compound  case  functional  remark  result
a C vacancy with N in place of Si beside it near the interface of SiO2 on the polar faces of 4H-SiC  3.8 Å into the 4H-SiC from interface 1, the Si face, (0001), of 4H-SiC against SiO2  r2SCAN  one site in one model; the defect moves or rebonds away from this site; includes a wider rearrangement of the stack; a broken-symmetry spin state; the same calculation in HSE06 missed its lab check  thermodynamic charge-state transition energy (0/-1) measured from the valence band top of 4H-SiC 1.10 eV
oxygen vacancy near the interface of a HfO2/SiO2 bilayer on (001)-oriented Si0.75Ge0.25 strained to the lattice parameter of Si  1.2 Å into the amorphous SiO2 from interface 1, the upper (001) face of Si0.75Ge0.25 against SiO2, total charge 0, reaction: Si-Si + H2 → Si-H + H-Si  r²SCAN+rVV10  one path at one site in one model; not checked against measurements  energy of the reaction-path starting point relative to the neutral site and H2 at infinite separation -0.35 eV; ETS − E(site⁰) − E(H2, gas) 1.73 eV; energy change from the isolated neutral site and gaseous H2 to the final state -1.42 eV